Computed values

trigonal InAl2As2Bi (P3m1, #156) / r²SCAN+SOC / density of states within about 0.2 eV of the Fermi level: 0.143 states/eV per atom
rhombohedral CrMoN2 (R-3m, #166) / WC (remark: not the ground state) / density of states within about 0.2 eV of the Fermi level: 0.628 states/eV per atom / mean Fermi velocity: 3.683 10⁵ m/s / spin polarisation near the Fermi level: 37.52 % / largest spin moment on one atom: 2.409 μB
TaGe2 (P6222) / DFT-r2SCAN / density of states within about 0.2 eV of the Fermi level: 0.358 states/eV per atom
trigonal Ti2TaW3 (P3m1, #156), (0001) in-plane biaxial strain of -0.8% / DFT-r2SCAN / density of states within about 0.2 eV of the Fermi level: 0.949 states/eV per atom / energy relative to the unstrained cell: 2.464 meV/atom / mean in-plane stress, positive in tension: -2.806 GPa